Simulation summary

formula  space group  case  functional  remark  result
tetragonal Cd6InSb  I4/mmm  -  SevenNet-0 (machine-learned potential)  -  volume per atom 25.0 Å³/atom
triclinic C10H8Br2F2N2Pt  P-1  at 0.5 GPa  DFT (LDA)  -  electron effective mass m* 1.68 m_0
cubic Hg4SSe3  P-43m  -  DFT-PBEsol  -  ρ 7.916 g cm⁻³; average nearest-neighbor distance 2.600 Å; unit-cell edge length a 6.080 Å; mean bond length between the Hg site and its 4 nearest neighbours 2.633 Å
rhombohedral Cr2KO8RbSr  R3m  (0001) biaxial strain, ε = +1.5%  HLE16  doubtful  electron effective mass m* 5.22 m_0